Computed values

α-Al2O3 (R-3c), vanadium (V, which isn't a vacancy) on Al's site, charge 0, spin 1, about C3 symmetry, nucleus: Al with 6 O at 1.84 to 1.98 Å, 3.24 Å from the atom with the most spin, mean of 3 alike by HSE06 (remark: the isotropic part lacks core polarization) -> ²⁷Al principal hyperfine constant A<sub>ii</sub> (smallest in magnitude) 4.19 MHz, intermediate-magnitude principal component of A(²⁷Al) 4.35 MHz, largest-magnitude principal component of A(²⁷Al) 6.51 MHz
AlN, complex formed by calcium replacing aluminum and germanium replacing aluminum, charge -1, spin 1/2, about C1 symmetry, nucleus: Al with 4 N at 1.81 to 1.92 Å, 3.28 Å from the atom with the most spin by HSE06 (remark: this charge is never the stable one; the isotropic part lacks core polarization) -> ²⁷Al principal hyperfine constant A<sub>ii</sub> (smallest in magnitude) 13.7 MHz, intermediate-magnitude principal component of A(²⁷Al) 14.1 MHz, largest-magnitude principal component of A(²⁷Al) 18.8 MHz